Simulation summary

Crystal, Symmetry, System, Theory, "κL,c (300 K, BTE, HSE06) [W m-1 K-1]", lab value
orthorhombic CaHfO3, Pnma, temperature: 300, HSE06, 5.15, -
Sn(SeO4)2, C2/c, temperature: 300, HSE06+D3, 3.67, -
Cu2O, Pn-3m, temperature: 300, HSE06, 8.06, "thermal conductivity = 5.58 W/(m K) (cuprite, 299 K)"
Cu2InAlTe4, I-4, temperature: 300, HSE06, 6.68, -
AgZn2GaS4, Pmn21, temperature: 300, HSE06, 5.42, -
Hf2Se3S3, Pm, temperature: 300, HSE06+D3, 1.68, -
Ca3MgSe4, Cmmm, temperature: 300, HSE06, 5.19, -
CuAu-I ordered InGaAs2, P-4m2, temperature: 300, HSE06, 19.96, "In0.5Ga0.5As (alloy, F-43m): thermal conductivity = 0.05 W/(cm K) (polycrystal, lattice part, minimum of the alloy series)"
Cu3AsSe2S2, C2, temperature: 300, HSE06, 2.93, -
Ca4YO(BO3)3, Cm, temperature: 300, HSE06, 2.23, "thermal conductivity = 2.6 W/(m K) (single crystal, along X, 293 K, along dielectric axis X)"
LaBi2O4I, P4/mmm, temperature: 300, HSE06, 1.04, -
zinc blende BeSe, -, temperature: 300, HSE06, 109.45, -
Ge3P4, P-43m, temperature: 300, HSE06, 24.67, -
tetragonal SiS2, I-42d, temperature: 300, HSE06, 15.31, -
SrCa3O4, Pm-3m, temperature: 300, HSE06, 10.50, -
CaGa10O16, R3m, temperature: 300, HSE06, 5.61, -
SrZn2O3, Cmc21, "temperature: 300, grain: 20", HSE06, 6.51, -
MgSb2Se4, C2/m, temperature: 300, HSE06+D3, 0.97, -
Mg2ZnAs2, P3m1, temperature: 300, HSE06, 1.23, -
ZnAlSbTe, R3m, temperature: 300, HSE06, 14.28, -
Ba3MgTa2O9, P-3m1, temperature: 300, HSE06, 5.04, -
AgCuCdGeSe4, I-4, temperature: 300, HSE06, 1.48, -
Sb2AsS2, C2/m, temperature: 300, HSE06+D3, 0.75, -
α-ZnP2O6, -, temperature: 300, HSE06, 6.57, -